DFT results

RPBE predicts that the Pt$_{5}$HgP(001) surface (space group P4/mmm, #123) (slab: large) has an adsorption energy of O by RPBE of 0.261 eV.
r²SCAN with independent particles and HSE06's gap gives chalcopyrite BeSnAs$_{2}$ (gap: HSE06, wavelength: 589, thickness: 500) a spread of the onset of absorption between polarisations of 0.12 eV, an absorption coefficient at 589 nm of 2.18 per μm, a limiting solar efficiency of a film 500 nm thick of 13.3 % and an electronic permittivity by independent particles of 10.80.